First-principles data

ZnCd₄Se₂S₃ (space group No. 5) by DFT-HSE06 → mean distance from Se to its 4 nearest neighbours 2.606 Å, mean distance from S to its 4 nearest neighbours 2.523 Å
Nb6Ni7 (space group R-3m), (10-11) surface, 4.1 Å film by DFT-PBEsol → work function 4.23 eV
MgZn₃S₂Se₂ (space group No. 160), Vac_S⁰ (next to 1 Mg and 3 Zn), calculated in a cell of 32 atoms by v2-sregTM → computed widest gap near the Fermi level 1.968 eV, computed gap between filled and empty levels 1.968 eV
kesterite CZTSe, Li_Cu (site 1 of 2), substitution level 1/8 by DFT-PBEsol → substitution energy -1.62 eV
Ru₃PtPd₂Si₃ (space group No. 6), Zn_Pt, substitution level 1/4 by DFT-HSE06 (remark: doubtful: it includes the strain energy of another functional's geometry) → substitution energy 1.08 eV
Bi₃AsSe₃ (space group No. 11) by DFT-HSE06 → computed smallest direct gap 0.906 eV
BaSrPdAl (space group No. 160) by DFT-PBEsol → elastic constant C13 11.37 GPa, elastic constant C33 20.79 GPa, elastic constant C44 5.06 GPa, Poisson's ratio (Hill average) 0.405, longitudinal speed of sound in a polycrystal 2.451 km/s, transverse speed of sound in a polycrystal 0.979 km/s
BaSrCdAs₂ (space group No. 36), (010) slab, slab thickness = 8.7 Å by CHGNet 0.3.0+D3(BJ) (machine-learned potential) → surface energy 0.58 J/m2
Ba2SrAl2As4 (space group C2/m) by DFT-r2SCAN → volume 28.4 Å³/atom
Ca₂CuFeO₃Se (space group No. 129), (100) slab, slab thickness = 5.7 Å by DFT-r2SCAN (remark: doubtful) → spin polarisation near the Fermi level -65.23 %
SrPd₂Au₄ (space group No. 139), (100) slab, slab thickness = 10.4 Å by r2SCAN+SOC → work function 4.66 eV
MnGe₂ (space group No. 140), (101) slab, slab thickness = 13.2 Å by DFT-HSE06 → magnetic moment 1.07 μB/atom
Mg₇In₂Ga₂ (space group No. 12), (100) slab, slab thickness = 10.3 Å by DFT-HSE06 (remark: doubtful: it includes the strain energy of another functional's geometry) → surface energy 0.72 J/m2
AlAsSiS (space group No. 156), nanosheet, 3-layer stack by evGW0@r2SCAN → computed band gap 1.54 eV
Pb3Zn2S2Te3 (space group Cm), (010) surface, 8.2 Å film by r2SCAN+rVV10 (remark: doubtful: it includes the strain energy of another functional's geometry) → surface energy 0.39 J/m2
Ca4PbTe5 (space group I4/mmm), (110) surface, 9.5 Å film by r2SCAN+rVV10 → electron affinity 3.13 eV